Calculated properties

[HSE] CuSi2P3 [Cc]: calculated minimum direct band gap = 0.98 eV
[HSE] Ba5Ti2N6 [P-1]: calculated minimum direct band gap = 2.49 eV, calculated band gap including spin-orbit coupling = 2.42 eV